Computed values

PBEsol gives a (110)-oriented surface of rock-salt LuS (11.3 Å film) (remark: doubtful) a density of states within about 0.2 eV of the Fermi level of 0.451 states/eV per atom.
PBE gives a (110) surface slab of Sn (about 10 Å thick, with In for the outermost Sn) a density of states within about 0.2 eV of the Fermi level of 0.542 states/eV per atom.
PBE gives a (001)-oriented surface of Ni$_{3}$Bi$_{4}$ in No. 12 (11.1 Å film) a density of states within about 0.2 eV of the Fermi level of 0.573 states/eV per atom.
PBE gives a (11$\bar{2}$0)-oriented surface of ordered Hf$_{0.5}$Zr$_{0.5}$RuSb in No. 160 (6.6 Å film) (remark: doubtful: the cell's symmetry or starting geometry may have kept it from a lower structure) a density of states within about 0.2 eV of the Fermi level of 1.176 states/eV per atom.
LDA gives a (0001) surface slab of ordered Hf$_{0.25}$Ti$_{0.75}$ (about 9 Å thick, with In for the outermost Hf) a density of states within about 0.2 eV of the Fermi level of 1.619 states/eV per atom, a spin polarisation near the Fermi level of -0.46 % and a largest spin moment on one atom of 0.041 μB.
PBEsol gives D022 VNi3 in I4/mmm a density of states within about 0.2 eV of the Fermi level of 0.659 states/eV per atom and a mean Fermi velocity of 2.740 10⁵ m/s.
optB88-vdW gives PbSiGe$_{2}$ in No. 156 a density of states within about 0.2 eV of the Fermi level of 0.199 states/eV per atom.
PW91 gives a (010)-oriented surface of CaSb$_{2}$ in No. 11 (8.6 Å film) (remark: doubtful) a density of states within about 0.2 eV of the Fermi level of 0.485 states/eV per atom.
PBE gives a (110)-oriented surface of ordered CuHg$_{0.5}$Zn$_{0.5}$ in No. 47 (4.3 Å film) a density of states within about 0.2 eV of the Fermi level of 0.431 states/eV per atom.
PBE predicts that the (10-10) surface of CV2 in P-3m1 (12.4 Å film) has a density of states within about 0.2 eV of the Fermi level of 0.783 states/eV per atom.
PBE predicts that the (010) surface of W3Ge2Si4 in C2/m (9.2 Å film) has a density of states within about 0.2 eV of the Fermi level of 0.579 states/eV per atom.
r2SCAN predicts that a (100)-oriented surface of PtNi$_{3}$ in No. 12 (8.5 Å film) has a density of states within about 0.2 eV of the Fermi level of 0.904 states/eV per atom, a spin polarisation near the Fermi level of -66.17 % and a largest spin moment on one atom of 0.997 μB.